DFT-r2SCAN predicts that Hf1 Si4 Ta1 (No. 11) has an average DOS within approximately ±0.4 eV of the Fermi level of 0.369 states/eV per atom. PBE+D3(BJ) predicts that a neutral hafnium vacancy defect in Hf1 Se2 Te2 Zr1 (No. 10) (simulation box of 24 atoms) has an average DOS within approximately ±0.4 eV of the Fermi level of 0.324 states/eV per atom. DFT-PBE predicts that Cd4 Pd1 Pt1 Zn2 (No. 25) has an average DOS within approximately ±0.4 eV of the Fermi level of 0.351 states/eV per atom. DFT-PBEsol predicts that HfRu2IrO8 (Immm) has an average DOS within approximately ±0.4 eV of the Fermi level of 0.604 states/eV per atom. DFT (LDA) gives a tin-on-antimony substitution in Sb3 Si1 Zr5 (No. 193) (x_Sn = 8.33%) an average DOS within approximately ±0.4 eV of the Fermi level of 0.448 states/eV per atom. DFT-r2SCAN gives a neutral Ag vacancy (next to 8 Ag and 4 Sn) in Ag6InSn (P4/mmm) (32-atom cell) (remark: doubtful) an average DOS within approximately ±0.4 eV of the Fermi level of 0.277 states/eV per atom. RPBE predicts that zinc on a lattice site in fcc Co (1 out of 27) has an average DOS within approximately ±0.4 eV of the Fermi level of 1.071 states/eV per atom, a spin polarisation near the Fermi level of -61.34 %, a net magnetic moment of the simulation cell (spin only) of 40.83 μ_B and a max. atomic spin moment m_s of 1.646 μ_B. DFT-PBE gives a neutral carbon vacancy defect in rock-salt TiC (simulation box of 32 atoms) an average DOS within approximately ±0.4 eV of the Fermi level of 0.224 states/eV per atom. DFT-r2SCAN predicts that Ni1 Si4 Ti3 (No. 26) has an average DOS within approximately ±0.4 eV of the Fermi level of 0.499 states/eV per atom. DFT-PBE predicts that a tantalum-on-titanium substitution in ordered Hf0.5Ti0.5Si (No. 26) (x_Ta = 25%) (remark: doubtful: the average over energy may be far from the value at the Fermi level itself, and can even change the other way) has an average DOS within approximately ±0.4 eV of the Fermi level of 0.373 states/eV per atom. DFT-PBE predicts that TaWS4 (P-6m2) has an average DOS within approximately ±0.4 eV of the Fermi level of 0.328 states/eV per atom. WC predicts that a lithium-on-nickel substitution in Ag1 Al2 Cu2 Ni1 (No. 99) (1 out of 4) has an average DOS within approximately ±0.4 eV of the Fermi level of 0.287 states/eV per atom. SCAN gives a zirconium-on-titanium substitution (3-fold site) in Ti3C2Ge MAX phase (x_Zr = 16.7%) an average DOS within approximately ±0.4 eV of the Fermi level of 0.296 states/eV per atom. DFT (LDA) gives Cs1 I1 K1 N1 O8 (No. 119) (remark: doubtful: the average over energy may be far from the value at the Fermi level itself, and can even change the other way) an average DOS within approximately ±0.4 eV of the Fermi level of 0.626 states/eV per atom. DFT-r2SCAN predicts that C1 N2 Zr3 (No. 71) has an average DOS within approximately ±0.4 eV of the Fermi level of 0.271 states/eV per atom. r2SCAN+D3(BJ) predicts that a sulfur-on-nitrogen substitution (site 1 of 4) in N8 Pb3 Si3 (No. 5) (x_S = 6.25%) (remark: doubtful) has an average DOS within approximately ±0.4 eV of the Fermi level of 0.112 states/eV per atom. DFT-PBEsol gives a neutral antimony vacancy defect (site 2 of 2) in As1 In3 Sb2 (No. 156) (simulation box of 24 atoms) (remark: doubtful) an average DOS within approximately ±0.4 eV of the Fermi level of 0.177 states/eV per atom. DFT-PBEsol predicts that Al2 Au1 In1 P4 (No. 25) has an average DOS within approximately ±0.4 eV of the Fermi level of 0.358 states/eV per atom. DFT-PBE gives Ge1 Pd1 Pt1 Si1 (No. 31) an average DOS within approximately ±0.4 eV of the Fermi level of 0.270 states/eV per atom. DFT-PBE predicts that a neutral Fe vacancy in C15 ZrFe2 (Fd-3m) (24-atom cell) has an average DOS within approximately ±0.4 eV of the Fermi level of 0.961 states/eV per atom, a spin polarisation near the Fermi level of -16.89 %, a net magnetic moment of the simulation cell (spin only) of 21.38 μ_B and a max. atomic spin moment m_s of 1.873 μ_B. DFT-PBEsol gives a neutral Al vacancy in B2 IrAl (Pm-3m) (64-atom cell) (remark: doubtful) an average DOS within approximately ±0.4 eV of the Fermi level of 0.154 states/eV per atom. DFT-PBE gives Ni1 Ru3 Si8 (No. 221) (remark: doubtful) an average DOS within approximately ±0.4 eV of the Fermi level of 0.492 states/eV per atom. DFT-PBE gives Ni1 Pd1 Si1 (No. 38) an average DOS within approximately ±0.4 eV of the Fermi level of 0.269 states/eV per atom. DFT-r2SCAN gives auricupride (Cu3Au) an average DOS within approximately ±0.4 eV of the Fermi level of 0.283 states/eV per atom.